Computed values

compound & space group & system & functional & mean atomic volume [Å3/atom] \\
\hline
Hf$_2$SiGeO$_8$ & P2/c, monoclinic & m/n superlattice, m = 2, n = 2 & r²SCAN & 11.1 \\